compound	theory	remark	result
W diffusion along the Σ9 (114)[1-10] symmetric tilt grain boundary in bcc Mo	r2SCAN meta-GGA	this method missed its lab check	[11̄0] diffusion activation energy, migration plus any defect formation 2.61 eV; [221̄] diffusion activation energy, migration plus any defect formation 2.72 eV; minimum activation energy over directions, referenced to bulk diffusion -2.10 eV; Q_gb,min − Q_bulk + E_seg -2.10 eV
boundary diffusion of Cl in hcp Ru along the (112̄2)[11̄00] symmetric tilt boundary	DFT (PBEsol)	the same calculation in r2SCAN missed its lab check	[11̄00] diffusion activation energy, migration plus any defect formation 3.78 eV; [112̄3̄] diffusion activation energy, migration plus any defect formation 3.01 eV; minimum activation energy over directions, referenced to bulk diffusion -1.06 eV; Q_gb,min − Q_bulk + E_seg -1.94 eV
Cl transport along the Σ7 symmetric tilt grain boundary of fcc Rh (boundary plane (321), tilt axis [1̄11])	r2SCAN meta-GGA	this method missed its lab check	[1̄11] diffusion activation energy, migration plus any defect formation 1.73 eV; [14̄5] diffusion activation energy, migration plus any defect formation 1.87 eV; minimum activation energy over directions, referenced to bulk diffusion -1.00 eV; Q_gb,min − Q_bulk + E_seg -2.60 eV
F diffusion along the Σ7 (321)[-111] symmetric tilt grain boundary in bcc W	DFT (PBEsol)	the same calculation in r2SCAN missed its lab check	[1̄11] diffusion activation energy, migration plus any defect formation 0.41 eV; [14̄5] diffusion activation energy, migration plus any defect formation 3.23 eV; minimum activation energy over directions, referenced to bulk diffusion -0.63 eV; Q_gb,min − Q_bulk + E_seg -3.70 eV
thorium diffusion along the Σ11 (113)[11̄0] symmetric tilt grain boundary in face-centered cubic iridium	RPBE	the same calculation in r2SCAN missed its lab check	[11̄0] diffusion activation energy, migration plus any defect formation 4.02 eV; [332̄] diffusion activation energy, migration plus any defect formation 4.43 eV; minimum activation energy over directions, referenced to bulk diffusion 1.16 eV; Q_gb,min − Q_bulk + E_seg -1.42 eV